compound; space group; system; method; remark; highest phonon wavenumber at q = 0 (without LO–TO splitting) [cm-1]; experiment
SnGeBi₄Se₈; R3m; -; MACE-MPA-0 (machine-learned potential); without LO-TO splitting; 157; -
Cs₃MoO₈; I-42m; -; PET-OMat-S (machine-learned potential); without LO-TO splitting; 931; -
C9H11NO3; P1; -; r²SCAN+D3(BJ); without LO-TO splitting; 3408; -
RuCu₃Al₄; Cmmm; -; MACE-MPA-0 (machine-learned potential); without LO-TO splitting; 354; -
Pb₆Hg₂TeSSe₆; I4mm; -; SevenNet-0 (machine-learned potential); without LO-TO splitting; 150; -
ZnPb4Se5; R-3m; -; GFN1-xTB (tight binding); without LO-TO splitting; 189; -
NaCaPbNbO₆; F-43m; -; MACE-MPA-0 (machine-learned potential); without LO-TO splitting; 796; -
YScSb; I4/mmm; -; DFT (PBEsol); without LO-TO splitting; 244; -
ZnAlNSe; R3m; -; MACE-MPA-0 (machine-learned potential); without LO-TO splitting; 549; -
CaCuAsF; P4/nmm; -; DFT (PBEsol); without LO-TO splitting; 352; -
titanium dioxide; P6₃/mmc; under 4 GPa; DFT (PBEsol); without LO-TO splitting; 1062; TiO2 (rutile, P42/mnm) at ambient pressure: highest zone-centre phonon 826 cm⁻¹ (single crystal, B2g mode)
AlB₂N₃; Cmc2₁; -; DFT (PBEsol); without LO-TO splitting; 996; -